crystal & symmetry & functional & elastic shear modulus [GPa] & Young's modulus [GPa] & experiment \\
\hline
Sc3Mg7N2 & R-3m & r2SCAN & 43 & 106 & - \\
SrCaNi₂H₆ (strontium calcium nickel hydride) & P4/nmm, tetragonal & r2SCAN & 48 & 118 & - \\
AgCuRh₂O₄ (silver copper rhodium oxide) & P6̄m2, hexagonal & r2SCAN+U & 42 & 116 & - \\
Pb₂ZrTiO₆ (lead zirconium titanium oxide) & R3m, rhombohedral & r2SCAN & 33 & 92 & PbZr0.5Ti0.5O3 (alloy): shear modulus 30 GPa (ceramic, sample possibly porous) \\